Computed values

compound  symmetry  method  result  measured
RbC₃O₃ (dirubidium rhodizonate)  C2/m  DFT-HSE06  calculated E_gap 1.55 eV  -
CuAu-type AIS  -  r²SCAN+rVV10  mass density 4.92 g cm⁻³; energy above the lowest-energy combination of other phases 10 meV atom⁻¹; cohesive energy of the solid 3.54 eV atom⁻¹  AgInS2 (chalcopyrite, I-42d): density = 5 g/cm³ (low-temperature form)